{"formula": "BeAg2SiS4", "sg": "I-4", "case": "(101) surface plane", "xc": "r2SCAN", "surface energy [J/m2]": 0.47}
{"formula": "CdAu2La2", "sg": "P4/mbm", "case": "(201) surface plane", "xc": "r2SCAN", "work function [eV]": 3.06}
{"formula": "BaGe2P2", "sg": "P42mc", "xc": "r2SCAN", "magnetic moment [μB/atom]": 0.00}
{"formula": "SrPd2Bi2", "sg": "P21/m", "case": "(013) surface", "xc": "r2SCAN", "work function [eV]": 3.85}
{"formula": "Cr5B2P", "sg": "I4/mcm", "xc": "PBEsol", "density [g/cm³]": 6.76, "energy above competing phases [meV/atom]": -44, "states at Fermi level [per eV per atom]": 1.02}
{"formula": "In6Ba", "sg": "P4/nbm", "case": "(111) surface plane", "xc": "r2SCAN", "remark": "perhaps lowered by a distortion", "surface energy [J/m2]": 0.54}
{"formula": "Al16Pd7Zr6", "sg": "Fm-3m", "xc": "r2SCAN", "formation energy [eV/atom]": -0.80}
{"formula": "CrPtSbO6", "sg": "P42nm", "xc": "r²SCAN+U", "computed band gap [eV]": 1.54}